Computed values

With ωB97M-V//r²SCAN+rVV10, we obtain for the reaction Ga(C2H5)3(g) → Ga(C2H5)2* + C2H5* (dissociative adsorption; Ga(C2H5)2 goes to the N atom and C2H5 to the Al atom) at two top atoms that face each other across a trough (bare Al and bare N) on unpassivated clean AlN(101̄0) surface (1.23 nm² cell) (remark: not checked against measurements) an E_ads before reaction (negative = bound) of -2.72 eV and a product energy referenced to the separated reactants of -2.42 eV.

With r2SCAN meta-GGA, we obtain for a Ga atom (bonded to 4 O; 2.42 Å from the defect) at an O vacancy (charge +2; the missing O was bonded to 2 Ga and 1 Zn; nearest metals Zn at 1.8 Å, Ga at 2.0 Å, Ga at 2.4 Å, Ga at 3.0 Å and Zn at 3.2 Å) in amorphous oxide of Ga and Zn in the atomic ratio 1:1 (remark: such values missed their lab check; a learned potential made the glass; the sign means little, as η is near 1) a ⁷¹Ga quadrupolar coupling constant C_Q of 22.7 MHz and an EFG tensor asymmetry of 0.92.

Calculations on a 4-atom tin cluster supported on bare β-Si₃N₄(0001) (lowest flat-lying form) with r²SCAN+rVV10 (remark: the surface is metastable, as it has a lower form) yield a shortest intracluster Sn–Sn distance of 3.26 Å, a shortest bond length to surface N of 2.13 Å, a cluster charge by Bader (QTAIM) partitioning of 2.69 e, a net spin magnetisation of the cluster by Hirshfeld partitioning of 0.0 Bohr magnetons and a cluster–substrate binding energy excluding the relaxation of the detached cluster (positive = bound) of 12.68 eV.

Calculations on titanium-site vanadium in tetragonal TiSrO₃ (space group I4/mcm) (charge 0, spin 1/2, about C1 symmetry, nucleus: O with 2 Ti at 1.90 to 2.00 Å and 2 Sr at 2.69 to 2.72 Å, 4.29 Å from the atom with the most spin, mean of 2 alike) with PBEsol on HSE06 geometries (remark: some of the distortion may be the host's own) yield an isotropic hyperfine interaction with the oxygen-17 nucleus of 0.28 MHz, an axial component of the ¹⁷O hyperfine tensor, (A∥ − A_iso)/2 of -0.68 MHz, an electric quadrupole interaction constant eQV_zz/h of O-17 of -0.60 MHz and a net unpaired spin inside the atomic Voronoi polyhedron of 0.005 electrons.